First-principles data

| Compound | Space group | System | Method | Remark | Result | experiment |
|---|---|---|---|---|---|---|
| L12 Fe3Pt | - | Cd substituting for Pt (Cd_Pt), on 1 of 8 sublattice sites | PBEsol+DMFT | - | largest lasting moment of a d shell in the paramagnet 1.984 μB; largest instantaneous moment of a d shell 2.483 μB | - |
| trigonal Sn7Ge9 | P3m1 | neutral missing Ge atom (v_Ge) (site 3 of 9), 48-atom supercell | LC-ωPBE | doubtful: the moment doesn't fit the electron count, so bands are partly filled on this k-mesh | net spin moment of the cell 1 μB; largest spin moment on one atom 0.092 μB | - |
| TaAl7 | Fm-3m | - | SG4 | - | density of states within about 0.4 eV of the Fermi level 0.611 states/eV per atom | - |
| tetragonal Ba2SrCaBi2 | P-4m2 | - | LDA | - | volume 37.8 Å³ per atom | - |
| orthorhombic BaIn | Cmcm | (001) face, 11.0 Å thick film | PET-MAD-S 1.6 (machine-learned potential) | - | surface energy 0.48 J/m² | - |
| monoclinic HgZn2Te3 | Cm | Br substituting for Te (Br_Te) (site 1 of 6), on 1 of 18 sublattice sites | r2SCAN | - | lattice constant a 16.50 Å; lattice constant b 4.403 Å; lattice constant c 10.60 Å; mean distance from the doped site to its 4 nearest neighbours 2.923 Å; change in volume per atom 0.818 % | - |
| hexagonal HfNi3Ge2 | P63/mmc | - | SevenNet-0 (machine-learned potential) | without LO-TO splitting | highest zone-center phonon 222 cm⁻¹ | - |
| ScInGaN3 | Cc | neutral Sc vacancy, 36-atom cell | HISS | - | computed gap between filled and empty levels 1.659 eV; net spin moment of the cell 3 μB; largest spin moment on one atom 0.725 μB | - |
| tetragonal Sc3AgIn2 | P4/mmm | neutral interstitial N (N_i), 24-atom cell, chemical potentials of the pure elements | PBEsol | - | formation energy -2.00 eV | - |
| α-germanium nitride | - | - | r2SCAN+D3(BJ) | - | formation energy -0.21 eV per atom | Ge3N4 (phase not stated): formation enthalpy -65.3 kJ/mol (298 K) |
| tetragonal Mg6In2N | P4/mmm | - | OFR2 | - | density of states within about 0.4 eV of the Fermi level 0.321 states/eV per atom | - |
| tetragonal Li3MgW2Pd18 | I4mm | - | HISS | - | volume 14.8 Å³ per atom | - |
| triclinic TiAl7O12 | P1 | - | r2SCAN | doubtful: the reference from which the result counts may be unsound | energy of mixing from Al2O3 and Ti2O3 in the Pbcn structure 23.09 meV/atom | - |
| cubic TiAuZn2 | F-43m | (110) face, 11.0 Å thick film | r2SCAN | - | density of states within about 0.2 eV of the Fermi level 0.425 states/eV per atom | - |
| tetragonal Sr2MgRhO6 | I4/m | (100) face, 11.0 Å thick film | r2SCAN | not the ground state | surface energy 1.26 J/m² | - |
| monoclinic In4Ga3As4Sb3 | Cm | neutral missing Sb atom (v_Sb) (site 2 of 3), 42-atom cell, chemical potentials of the pure elements | HSE06 | doubtful: it includes the strain energy of another functional's geometry | formation energy 1.81 eV | - |
| Zr2CuP | Amm2 | neutral Zr-on-Cu antisite, 28-atom cell | HSE06 | - | density of states within about 0.4 eV of the Fermi level 0.441 states/eV per atom | - |
| SrBiO3 | - | (11-20) surface slab, ca. 12 Å thick, in the ordered crystal's own setting | HISS | - | computed band gap 2.13 eV | - |
| tetragonal Y2Pt2In | P4/mbm | (100) face, 15.4 Å thick film | WC | - | work function 2.80 eV | - |
| tetragonal CsSrBi | P4/nmm | - | HSE06 | - | computed smallest direct gap 1.399 eV | - |
| orthorhombic Pd3Ag4 | Immm | (100) face, 7.0 Å thick film | EAM (force field) | - | surface energy 1.36 J/m² | - |
| orthorhombic YAgSi | Pnma | (010) face, 8.3 Å thick film | r2SCAN | - | mean distance to the nearest neighbour 2.664 Å; distance between the film's outermost nuclei 6.733 Å; shortest distance between two atoms 2.504 Å | - |
| TaNb2Si2 | P4/mbm | - | r2SCAN+SOC | - | formation energy -0.70 eV per atom | - |
| tetragonal Ta5Mo4 | I4/mmm | (110) face, 13.6 Å thick film | r2SCAN | - | surface energy 2.79 J/m² | - |
| monoclinic In2Ga2Al3As7 | Cm | Sb substituting for As (Sb_As) (site 3 of 4), on 1 of 14 sublattice sites | mBEEF | doubtful: it includes the strain energy of another functional's geometry | substitution energy 0.81 eV | - |
| PtTeCl2 | P-1 | sheet, 1 layer | r2SCAN+rVV10 | - | computed smallest direct gap 1.748 eV | - |
| monoclinic In5P2As2Sb | Cm | neutral missing In atom (v_In) (next to 2 As and 2 P), 30-atom cell, chemical potentials of the pure elements | MACE-MPA-0 (machine-learned potential) | - | formation energy 2.28 eV | - |
| orthorhombic BaPt2Cu2Au | Cccm | - | r2SCAN+SOC | - | density of states within about 0.4 eV of the Fermi level 0.403 states/eV per atom; energy of mixing from BaPt2Au3 and BaPt2Cu3 in the P6/mmm structure -13.18 meV/atom | - |
| orthorhombic Ta3Mo | Imma | - | r2SCAN+SOC | - | computed band gap 0.00 eV | - |
| CuAgZnSiS2Te2 | C2 | - | optB88-vdW | - | density of states within about 0.4 eV of the Fermi level 0.070 states/eV per atom | - |
| ScS3 | P21/m | - | LDA | doubtful | density of states within about 0.4 eV of the Fermi level 0.197 states/eV per atom | - |
| tetragonal CaNiAsN | P4/nmm | (100) face, 5.5 Å thick film | PBEsol | - | work function 3.24 eV | - |